Computed values

T-phase (P42/nmc) HfO2 (110) film with 7 layers of metal ions and vacuum on both sides, Miller indices referred to a 3.6 × 3.6 × 5.2 Å cell, clean surface, symmetry-constrained
functional: HSE06 on r²SCAN+rVV10 geometries
remark: not checked against measurements; keeps its phase only while its symmetry is held; the k-mesh can miss a band edge
ionisation energy (mean of both faces): 8.25 eV
electron affinity (mean of both faces): 3.15 eV
computed band gap (counting any surface states): 5.10 eV

isolated slab with 2 metal-atom layers built from bulk P21/c ZrO2 in the (-111) orientation, bare surfaces
functional: r²SCAN+rVV10
remark: not checked against measurements; the k-mesh can miss a band edge
ionisation energy (mean of both faces): 6.78 eV
electron affinity (mean of both faces): 2.61 eV
computed band gap (counting any surface states): 4.17 eV

unsupported 8-cation-layer (111) slab cleaved from ferroelectric o-Hf0.5Zr0.5O2 (Pca21), c-axis polarization, alternating hafnium and zirconium planes, uptake of 1 OH⁻ per 45 Å² on the positive face and as many H⁺ on the negative face
functional: r²SCAN+rVV10
remark: the same calculation in HSE06 missed its lab check; sensitive to the arrangement of H; the k-mesh can miss a band edge
ionisation energy (from the bulk band edge, polarization's positive face): 7.09 eV
ionisation energy (from the bulk band edge, polarization's negative face): 6.30 eV